Computed values

Formula & Space group & Functional & Remark & Highest phonon wavenumber at q = 0 (without LO–TO splitting) [1/cm] \\
\hline
Ge$_{2}$Sn & I4$_{1}$/amd & PET-OMAD-S (machine-learned potential) & without LO-TO splitting & 244 \\
LaScO3 & P-6m2 & PBEsol & without LO-TO splitting & 649 \\